DFT results

Q: What does r2SCAN+rVV10 give for a free-standing (001) slab of polar orthorhombic (Pca21) Hf0.5Zr0.5O2 with 12 cation layers (polar c axis, layer-by-layer Hf/Zr ordering, coverage of 2 H2O on each face with 1 H⁺ relocated from the positive to the negative face, both per 26 Å²) (remark: not checked against measurements)?
A: The d_7,8 (cation layers numbered from the P+ surface) is 2.528 angstrom, the d_8,9 (cation layers numbered from the P+ surface) is 2.529 angstrom, the d_9,10 (cation layers numbered from the P+ surface) is 2.528 angstrom, the d_10,11 (cation layers numbered from the P+ surface) is 2.535 angstrom and the d_11,12 (cation layers numbered from the P+ surface) is 2.518 angstrom.